Calculations on tetragonal PdPtAu [P4/nmm] with r2SCAN yield a computed E_g of 0.00 eV. Calculations on monoclinic BaCO3 with HSE06 yield a computed E_g of 6.29 eV.